DFT results

At the PBEsol level, the calcium cadmium antimonide CaCd₂Sb₂ (space group C2/m, no. 12) shows an a-axis lattice constant of 8.024 angstrom, a b of 4.645 angstrom, a lattice parameter c of 7.489 angstrom, a density ρ of 6.049 g/cm^3, a mean nearest-neighbor separation of 2.930 angstrom and a mean interatomic distance between cadmium and its 4 nearest neighbouring atoms of 2.888 angstrom. According to HSE06, Ni2Ta4S7O5 (space group Amm2) (remark: doubtful) has an atomic volume of 19.5 Å³ per atom. At the GFN1-xTB (tight binding) level, Al₄NP₂As (space group Pmm2, no. 25) (+0.5% uniaxial deformation along [001]) shows an atomic volume of 18.9 Å³ per atom. According to PBEsol, the cesium thallium indium oxide Cs₃Tl₂InO₆ (space group C2/m, no. 12) has an effective mass of electrons of 0.29 m_0. According to HSE12, the calcium scandium carbide Ca₂ScC₃ (space group Immm, no. 71) has a density of states within about 0.2 eV of the Fermi energy of 0.209 states/eV per atom. At the HSE06 level, intermetallic Ni₂PdSn (space group P4/mmm, no. 123) shows a calculated band-gap energy of 0.00 eV. According to MACE-MPA-0 (machine-learned potential), CsK4H5 (space group C2/m) (-0.5% biaxial strain in the (001) plane) has an atomic volume of 24.2 Å³ per atom. According to LDA, KHI₂ (space group C2/c, no. 15) has a harmonic mean of the directional hole effective masses of 0.596 m_0.